{"compound": "GaBa2GeP", "space_group": "#11", "method": "the study of doping limits (r2SCAN, against HSE06's band edges)", "p-type Fermi level limit above Ev [eV]": -0.13, "n-type Fermi-level pinning position below the conduction band edge [eV]": -0.49}
{"compound": "VBiPbO5", "space_group": "#12", "method": "r2SCAN", "net spin moment [μB/atom]": 0.00}
{"compound": "BeZn3S4", "space_group": "#160", "method": "DD-RSH-CAM with spin-orbit coupling", "calculated difference between the lowest direct and fundamental band gaps (E_dir − Eg) in DD-RSH-CAM [eV]": 0.00}
{"compound": "InPdLu", "space_group": "#189", "system": "(11-21) slab", "method": "r2SCAN", "E_surf [J m-2]": 1.19}